Computed values

[GFN1-xTB (tight binding)] C (Fd-3m), -0.8% uniaxial strain along [001]: CBM effective mass = 0.37 m0 [expt.: unstrained C (diamond, Fd-3m): electron mass = 0.386 m_e (single crystal, conductivity, time-resolved cyclotron resonance)]
[MS2] tetragonal AlB2N3 (I-4m2, No. 119), ε_biax = +1.6% in the (001) plane: CBM effective mass = 0.38 m0
[DFT-LDA] rhombohedral NaNCO (R3m, No. 160), under an applied pressure of 7.5 GPa: CBM effective mass = 0.57 m0
[LAK] ZnTe, +1% (001) biaxial strain, out-of-plane dimension fixed: CBM effective mass = 0.11 m0 [expt.: unstrained ZnTe (F-43m): electron mass = 0.12 m_e (weighted average over directions)]
[GGA-PBEsol] cubic Ca3NSb (Pm-3m, No. 221), cell parameters taken from Ca3NBi: CBM effective mass = 0.15 m0
[GGA-PBE] wurtzite MgSe, ε_biax = +1% in the (0001) plane: CBM effective mass = 0.20 m0
[RPBE] hexagonal La2O3 (P-3m1) (remark: doubtful): CBM effective mass = 1.60 m0
[DFT-LDA] rhombohedral RbYTe2 (R-3m, No. 166): CBM effective mass = 0.43 m0
[GGA-PBE] LiF, ε_biax = +0.5% in the (111) plane: CBM effective mass = 0.84 m0
[GGA-PBE] FeAs2 (Pnnm) (remark: doubtful: the gap is so narrow that the bands may be inverted): CBM effective mass = 1.65 m0
[r²SCAN] half-Heusler HfPtGe, ε_[001] = +2.4%, uniaxial: CBM effective mass = 1.04 m0
[LAK] In2AlP2As (I-4m2): CBM effective mass = 0.15 m0
[GLLB-SC] tetragonal TiSi2C3 (I-4m2, No. 119), ε_biax = +3% in the (001) plane (remark: doubtful): CBM effective mass = 0.33 m0
[PBE+U] Zn2STe (R3m), -1% uniaxial strain along [0001]: CBM effective mass = 0.14 m0
[GGA-PBEsol] rock-salt BaS (Fm-3m, No. 225): CBM effective mass = 0.42 m0
[r²SCAN+SOC] InP: CBM effective mass = 0.08 m0 [expt.: electron mass = 0.077 m_e (conductivity)]